Formula; Space group; Functional; Result
monoclinic CuF2; -; r²SCAN; "gap slope with pressure -35.4 meV/GPa; calculated gap slope with log volume 2.84 eV; calculated least direct gap slope with log volume 2.48 eV; log moment slope with log volume 0.05; hydrostatic bulk modulus 80.3 GPa"
CoFeCrO4; Imma; r2SCAN+U; "field gradient Vzz (Cr) 1.15 ×10²¹ V/m²; field gradient's asymmetry (Cr) 0.86; quadrupole coupling size (Cr) 4.17 MHz; highest NQR line (Cr) 2.33 MHz"